Simulation summary

Q: What does HSE06 hybrid DFT give for ordered Cs0.5K2.5As (space group P3m1) (using the CsK5P2 cell parameters)?
A: The calculated band gap is 0.7 eV.

Q: What does HSEsol give for LiRhSi2 (space group P21/m)?
A: The calculated band gap is 0.0 eV.

Q: What does LC-ωPBE give for Li3Y3Pd2PtSi3 (space group Cm) (Cm ordering)?
A: The calculated band gap is 4.8 eV.

Q: What does AM05+SOC give for CrRuFe2 (space group P4/mmm) (+0.8% [110] uniaxial strain) (remark: doubtful)?
A: The calculated band gap is 0.0 eV.

Task: estimate the optB86b-vdW result for Zr3TiC2Sn2 (space group P3m1).
Answer: calculated band gap 0.0 eV

Task: estimate the TM result for MoSi2-type Cr2Al (+1.5% [001] uniaxial strain).
Answer: calculated band gap 0.0 eV

Task: estimate the revPBE0 result for MgHg2Zn2S5 (space group C2221).
Answer: calculated band gap 2.5 eV

Task: estimate the PBEsol+SOC result for VNi (space group I41/amd).
Answer: calculated band gap 0.0 eV